Calculated properties

Formula	Space group	System	Functional	Result	experiment
cubic Mg3P2 (magnesium phosphide)	Ia-3	-	HSE	theoretical direct gap Eg^dir 2.24 eV	band gap 1.6 eV (approximate value)
Ba6ZnSnON	P2	-	r²SCAN	D_calc 5.17 g/cm3; E_compound − E_competing phases 46 meV per atom; atomization energy per atom 3.44 eV atom⁻¹	-
monoclinic KTl7U2O10 (potassium thallium uranium oxide)	Pm	point defect N_{O}	the study of a defect (r²SCAN, against HSE06's band edges)	defect formation energy at mid-gap under the most favorable growth conditions 2.97 eV	-
monoclinic CdSrB2O5 (21-1)	P21/c	-	r²SCAN	γ_surf 0.57 J m-2	-